Simulation summary

NaNCO (R3m); SCAN; calculated band gap 4.94 eV
ordered CuI₀.₂₅Cl₀.₇₅ (P4̄3m); GGA-PBE; longitudinal acoustic velocity (polycrystalline average) 3.635 km/s; speed of sound (shear waves, polycrystal) 1.591 km/s; elastic Debye temperature θD 190.8 K